Calculated properties

Q: What does RPBE ΔSCF on r²SCAN+rVV10 geometries give for a surface Ti atom (bonded to 3 O, and to 2 F and N of the adsorbate; 0.9 Å above the adsorbate-free surface's top heavy atom) beside reacted NF3 (split into F2N (on Ti) and F (on Ti)) on O-terminated TiN(111) (1 ML of O on the sites of the next N layer, with H on one third of the O atoms) (at a coverage of 1.08/nm²) (remark: its lab check passed, but had no case like this; an idealized termination; its calibration, in a metal, may not carry over; other products may be lower)?
A: The binding energy of the Ti 2p3/2 photoemission line (zero at the Fermi level, calibrated using one measured line) is 456.06 eV.

Q: What does HISS give for Cd_Hf in baddeleyite-type HfO₂ (N↑ − N↓ equivalent to 1 μB at q = +1 and 0 μB at q = 0) (remark: the same atoms are lower as another defect; the carrier changes its orbital on the way; the host also self-traps holes; such barriers missed their lab check, and real ones can be far lower)?
A: The nonradiative hole capture barrier in the Marcus approximation, charge state 0 before capture is 0.01 eV.

Task: estimate the r²SCAN+rVV10 result for one CO molecule in Si₃₆N₂₂C₂₈H₅₄ model of a-SiCN:H at 39 at% H (at the limiting constriction of one cell, ringed by 13 Si, 10 C and 3 N atoms, centre 1.81 Å from the nearest atom of the unperturbed matrix, nearest contact O–H at 2.27 Å) (remark: the glass is a bond-switching model; for the intact gas, which may also react with the glass).
Answer: hopping distance for the barrier crossing 5.7 Å, greatest start-to-end displacement of an atom of the glass matrix in the activated hop 0.2 Å, activation energy for that single hop out of the shallower well (coarser computational settings) 0.54 eV and barrier height of that single hop above the lower of its two minima, at coarser numerical settings 0.69 eV

Task: estimate the r²SCAN result for an O atom (neighbours Ga at 1.86 Å (which has 4 O), Ga at 1.88 Å (4 O), Ga at 1.96 Å (3 O); 2.9 Å from the defect) at an O vacancy (charge 0; the missing O was bonded to 3 Ga; nearest metals Ga at 1.4 Å, Ga at 1.5 Å, Ga at 2.3 Å, Ga at 2.7 Å and Ga at 3.4 Å) in amorphous ternary oxide containing indium and gallium in a mole ratio of 1 to 5 (remark: such values missed their lab check; a learned potential made the glass; includes a lasting rearrangement of the glass).
Answer: C_Q (e²qQ/h) of ¹⁷O 6.51 MHz and EFG asymmetry parameter η 0.26